According to HSE06+rVV10 on r2SCAN+rVV10 geometries, one tin atom on a free-standing graphene sheet with a double-vacancy defect (remark: the same calculation in r2SCAN+rVV10 missed its lab check) has a binding energy at the most stable site, relative to the free atom (positive = bound) of 4.25 eV and a lowest-energy-site energy with respect to an adatom on the pristine monolayer of -3.79 eV.
According to r2SCAN ΔSCF on HSE06 geometries, a Si atom (bonded to 4 O at 1.62 to 1.66 Å; 0.6 Å into the amorphous SiO2 from the interface) in a stack of monoclinic ZrO2(001) on amorphous SiO2 (remark: atoms' shifts narrowly missed their lab check; one small model of the interface; the frozen core made Si's shifts 12% too large in test molecules) has a Si 2p XPS peak shift towards higher binding energy from the average position inside the amorphous SiO₂ of -0.67 eV.
At the LAK on r2SCAN geometries level, a Ga atom (bonded to 4 O at 1.83 to 1.93 Å) in non-crystalline In–Ga–Zn oxide with [In]:[Ga]:[Zn] = 1:3:2 (defect-free quenched configuration #2) (remark: such values missed their lab check; a learned potential made the glass) shows a C_Q(⁷¹Ga) of 17.2 MHz.
At the HISS level, O vacancy near the amorphous HfO₂/amorphous InGaZnO₄ interface (3.7 Å from interface 1 in a-HfO₂, coordinated by 4 Hf) (remark: one site in one model; shallow levels aren't counted; a lower structure may be missing) shows an equilibrium charge state over the entire bandgap of amorphous InGaZnO₄ of 2 e.
According to r2SCAN ΔSCF on r2SCAN+rVV10 geometries, a Cl atom (bonded to Hf; one of 2 alike) of intact adsorbed HfCl4 on hydroxylated monoclinic HfO2(-111), with 2.3 terminal OH and 2.3 bridging OH per nm² (coverage 0.76 per nm²) (remark: not checked against measurements; partly dissociated, with a bond stretched by over 18%; at best metastable, as a reacted form is lower; a bond of the surface opens) has a Cl 2p3/2 core-electron binding energy shift (ΔCEBE) relative to Cl bound to Hf in an isolated HfCl₄ molecule of -2.94 eV, an initial-state contribution to the chlorine 2p3/2 chemical shift from chlorine bonded to hafnium in HfCl₄ vapour of -1.86 eV and a Cl 2p3/2 BE shift due to final-state effects, referenced to Cl bound to Hf in HfCl₄ vapor of -1.08 eV.
According to r²SCAN, MoSn₂ (P6₂22) (r²SCAN geometry) has a ⟨vF⟩ of 3.67 ×10⁵ m/s.
According to r²SCAN, a Ga atom (bonded to 4 O; 3.90 Å from the defect) at an O vacancy holding one H (charge +1; as H on metal; the missing O was bonded to 2 Ga and 1 Zn; nearest metals Ga at 1.8 Å, Zn at 1.8 Å, Ga at 2.9 Å, Zn at 3.8 Å and Ga at 3.9 Å) in amorphous InGaZnO4 (remark: not checked against measurements; a learned potential made the glass; without the cell's charged background, about 0.2 eV higher per unit of positive charge; with the core hole its sign may differ) has a ΔEB(Ga 1s, initial state) with respect to the pristine-film Ga average of -0.04 eV and an initial-state chemical shift of the Ga 1s XPS binding energy from the same atom's defect-free value of -0.01 eV.
According to B2GP-PLYP-D3(BJ)//ωB97X-D3(BJ), the gas-phase dissociative ionization e⁻ + Hf(NMe2) → Hf + NMe2⁺ + 2 e⁻ (remark: not checked against measurements; an atom's spin-orbit lowering may be too small; a ground state's spin is unsure; the ion is taken intact, though it has a lower isomer) has a thermodynamic energy threshold E_thr at 0 K of 12.84 eV.
At the r2SCAN molecular dynamics level, the recoil ejection of Ge(SH) from the surface of Ge(100)-(2×1), with one SH and one H on each dimer, and every SH on the same side of the row (recoil: 6.926 eV to whole Ge(SH), direction: outward normal, Ge-Ge bonds to surface: 3, depth of group's Ge below highest atom: 2.38 Å, cell: 1.28 nm², temperature: 0 K, one trajectory) shows a magnetic moment summed over the atomic spheres of the Ge(SH) at 16.19 fs of 0.00 μB, a magnetic moment summed over the atomic spheres of the Ge(SH) at 31.59 fs of 0.00 μB, a magnetic moment summed over the atomic spheres of the Ge(SH) at 51.39 fs of 0.00 μB, a magnetic moment summed over the atomic spheres of the Ge(SH) at 73.39 fs of 0.10 μB, a magnetic moment summed over the atomic spheres of the Ge(SH) at 101.99 fs of 0.00 μB and a magnetic moment summed over the atomic spheres of the Ge(SH) at 134.12 fs of 0.00 μB.
According to detailed balance with unit sticking on RPBE//rev-vdW-DF2, TaF₅* on the N-terminated ε-TaN(10-11) surface (remark: the same calculation in rev-vdW-DF2 missed its lab check on binding energies; some starts fell apart, so it may be short-lived) has a log10 of the desorption rate constant in s⁻¹ at 200 °C of -2.8, a log10 of the desorption rate constant in s⁻¹ at 300 °C of 0.8 and a log10 of the desorption rate constant in s⁻¹ at 400 °C of 3.3.
At the rev-vdW-DF2 level, HN(CH₃)₂* → CH₃NHCH₂* + H* on the Si-terminated CoSi₂(111) surface shows a length of the breaking C-H bond in the transition state of 1.49 Å, a ν‡ (magnitude of the imaginary frequency, fixed slab) of 882 1/cm, a transition-state net Bader charge of the adsorbate of -0.27 e and an E_ZPE(TS) − E_ZPE(IS) of -0.15 eV.
At the DFT-LDA level, Ge-substituted Pca2₁ ZrO₂, 6.25% of cation sites ((111) film, 0% biaxial strain, one Zr₃₀Ge₂O₆₄ SQS) (remark: not checked against measurements) shows a unit-cell parameter a of 5.237 Å, a b of 4.988 Å and a unit-cell parameter c of 5.010 Å.
At the PBEsol ΔSCF on r2SCAN+rVV10 geometries level, an F atom (bonded to Ir of the surface; one of 3 alike) of reacted SF6 (split into F3S (on Ir) and 3 × F (on Ir)) on bare Ir(111) (coverage 0.98 per nm²) (remark: its lab check passed, but had no case like this; other products may be lower) shows a F 1s core-level binding energy relative to EF (calibrated against one experimental peak) of 682.14 eV.
According to r2SCAN on HSE06 geometries, the (V_O–P_Si) defect complex in α-quartz silicon dioxide (P3₂21) (charge 0, spin 1/2, about C1 symmetry, nucleus: O with 1 P at 1.60 Å and 1 Si at 1.63 Å, 3.43 Å from the atom with the most spin) has an electric quadrupole interaction constant eQV_zz/h of O-17 of -7.40 MHz and a spin-up minus spin-down electron count in the atom's Voronoi cell of 0.021 electrons.
According to HSE, Na on B's site in h-BN (P63/mmc) has a dNN(Na–N) at q = +1 of 2.24 Å, an off-centre displacement of the Na atom at charge +1 of 1.38 Å, a dNN(Na–N) at q = 0 of 2.23 Å, an off-centre displacement of the Na atom at charge 0 of 1.33 Å, a dNN(Na–N) at q = -1 of 2.22 Å and an off-centre displacement of the Na atom at charge -1 of 1.21 Å.
At the RPBE//rev-vdW-DF2 level, on Ru(10-11), the step Ru(CH₃NC(CH₂)NCH₃)(a) → Ru(a) + CH₃NC(CH₂)NCH₃(a) shows a forward activation barrier from the adsorbed reactant of 0.89 eV.